Simulation summary

formula; space group; method; magnetic anisotropy energy density [MJ/m³]; MAE [meV per magnetic atom]
cubic Mn3FeN; Pm-3m; r2SCAN + SOC; -1.17; -0.11
tetragonal ScFe4Sn6; I-42m; r2SCAN + SOC; -0.84; -0.29
Hf3VRu2; P4/mmm; r2SCAN + SOC; 0.94; 0.61
VNiZn; Pmmn; r2SCAN + SOC; 0.015; 0.0034